chromium sulfide Cr5S8 in No. 12 | r²SCAN (remark: the magnetic order is undecided) | largest atomic moment: 2.60 μB | magnetisation: 0.41 T | size of the spin polarisation at Fermi level: 99 % | lead of parallel spins over the best other order: 0.0 meV per magnetic atom